Crystal	Symmetry	Functional	Result
BeN4SrZr2	Cmcm	r2SCAN shifted to the HSE06 gap	long-wavelength refractive index 2.70; optical dielectric constant 7.30; refractive index at a wavelength of 589 nm 3.01; long-wavelength birefringence 0.116; 589 nm birefringence 0.334; direct-transition absorption onset at α = 1 × 10⁴ cm⁻¹ 2.23 eV
Ba4MgIn2	R-3m	DFT-r2SCAN	volume per atom 44.2 Å^3/atom
SrCaSb2As2	Pm	DFT-HSE06	calculated Eg 0.00 eV
RbEuBr3	I4/mcm	r2SCAN+rVV10	electron effective mass in the ab plane 0.38 m_0; electron effective mass along c 0.36 m_0
Br6CeCsNa2	R3	DFT-HSE06	calculated Eg 4.83 eV
Ba2MgS5Zr	Cmc21	r2SCAN+rVV10	b-axis hole effective mass 0.80 m_0; hole mass parallel to the c-axis 1.9 m_0; a-axis hole effective mass 2.6 m_0
Ni12P7Ti2	P-6	DFT-r2SCAN	R(450 nm) 48 %; R(550 nm) 47 %; R(633 nm) 50 %; R(650 nm) 50 %
As4CdSn2Zn	I-4	r2SCAN+rVV10 shifted to the HSE06 gap	calculated absorption edge offset above Eg 0.06 eV; direct-transition absorption onset at α = 10 × 10⁴ cm⁻¹ 1.80 eV; 589 nm absorption coefficient due to k-conserving transitions 23 per μm; theoretical maximum power conversion efficiency of a 0.5 μm thick solar cell from direct absorption 14.3 %
CdO	Pm-3n	r2SCAN shifted to the HSE06 gap	589 nm absorption coefficient due to k-conserving transitions 10 per μm; theoretical maximum power conversion efficiency of a 0.5 μm thick solar cell from direct absorption 31.0 %
BCuSSe	Cc	r2SCAN+SOC	spin-orbit-induced spin splitting in the valence band 8 meV; spin-splitting parameter α of the valence band 0.23 eV Å; magnitude of the conduction-band spin splitting 0.00 meV
pyrochlore Lu2Mn2O7	-	r2SCAN+U	abs(CQ) for Mn 22.6 MHz; highest Mn NQR frequency 6.77 MHz
C42H30N2O2	P-1	r2SCAN+rVV10	abs(CQ) for N 4.95 MHz; highest N NQR frequency 4.00 MHz
B6CrH16	P-1	r2SCAN+rVV10	electron effective mass m* 4.20 m_0
PtS2Te3Y6	C2/m	r2SCAN+rVV10	Y 4d orbital occupancy per atom 2.1; centroid of the occupied Y 4d PDOS (EF = 0) -3.15 eV; Pt 5d orbital occupancy per atom 8.8; centroid of the occupied Pt 5d PDOS (EF = 0) -3.84 eV; Te 5s orbital occupancy per atom 1.6; centroid of the occupied Te 5s PDOS (EF = 0) -12.48 eV
Ag3C6KMnN6	P312	DFT-r2SCAN	C11 23.4 GPa; C12 15.4 GPa; C13 37.2 GPa; C33 122 GPa; C44 14.3 GPa; C15 4.4 GPa
LaScCo4B4	P4/mmm	DFT-r2SCAN	volume per atom 11.6 Å^3/atom